Simulation summary

ScAl7N8 (space group P3m1)
functional: PBEsol
remark: without LO-TO splitting
highest Γ-point phonon frequency: 843 cm⁻¹

B1 CdS, biaxial ε∥ = +2%, (001) plane
functional: SCAN+rVV10
ΔE vs. the undeformed cell: 6.656 meV/atom
direction-averaged in-plane stress σip (positive for tension): 2.992 GPa

Zr5Al (space group Cmmm, no. 65)
functional: r2SCAN
remark: without LO-TO splitting
highest Γ-point phonon frequency: 249 cm⁻¹

In4AlPAs4 (space group I-4m2, no. 119)
functional: PBEsol
lowest q = 0 optical phonon frequency ν_opt (minus sign if imaginary): 44.16 cm⁻¹
lattice thermal conductivity at 300 K, averaged over x, y and z: 15.84 W/(m·K)
phonon thermal conductivity κph in the plane normal to c at 300 K: 18.21 W/(m·K)
orientation-averaged phonon thermal conductivity at 300 K for isotopically pure material: 15.87 W/(m·K)

LaWF6 (space group Fm-3m, no. 225)
functional: PBEsol
D(E) averaged from about 0.2 eV below to about 0.2 eV above EF: 1.697 states/eV per atom
VRH shear modulus G: 20.25 GPa
Young's modulus E in the Hill approximation: 56.02 GPa
stiffness matrix element C11: 204.2 GPa
stiffness matrix element C12: 17.51 GPa
stiffness matrix element C44: 1.41 GPa

Cu2GaBTeSe3 (space group P1, no. 1)
functional: PBEsol
ΔHf: -0.20 eV per atom

BaCuAl2 (space group R-3m, no. 166)
functional: HSE12s
computed band gap Eg: 0.00 eV

In4GaPAs4 (space group Imm2, no. 44), uniaxial strain ε = -2.4% along [010]
functional: HSE06
average volume per atom: 26.4 Å3/atom

Li2MgCdSb2 (space group P-4m2, no. 115)
functional: SG4
maximum zone-centre phonon frequency ω_max of the modelled cell: 326.5 cm⁻¹

BaMoBiO6 (space group P312, no. 149), fixed BaMoSbO6 cell
functional: PBEsol+U+SOC
D(E) averaged from about 0.2 eV below to about 0.2 eV above EF: 0.303 states/eV per atom

Ti2MoCr (space group Fm-3m, no. 225)
functional: PBEsol
remark: not the ground state
average volume per atom: 14.6 Å3/atom

CuAl3P2Se2 (space group P-4m2, no. 115)
functional: PBEsol
Debye temperature from elastic wave velocities: 378.4 K